Simulation summary

We ran r2SCAN on a neutral Si vacancy (next to 3 Ge, 3 Mo, 2 Si and 2 Ta) in TaMo3Ge4Si4 (Pm) (24-atom cell, from the pure elements) and found that its energy of formation is 3.85 eV.

We ran PET-OMAD-S (machine-learned potential) on a neutral carbon monovacancy (site 1 of 4) in monoclinic Ti5HfC3 (No. 12) (36-atom supercell, referenced to the pure elements) and found that its energy of formation is 2.41 eV.

We ran PBEsol on a neutral arsenic antisite on the phosphorus site (site 2 of 2) in monoclinic Ga6NP2As3 (No. 5) (36-atom supercell, referenced to the pure elements) and found that its energy of formation is 0.35 eV.

We ran PBEsol on a neutral tellurium monovacancy (site 2 of 2) in monoclinic ordered ZnS0.4Se0.2Te0.4 (No. 8) (30-atom supercell, referenced to the pure elements) and found that its energy of formation is 2.71 eV.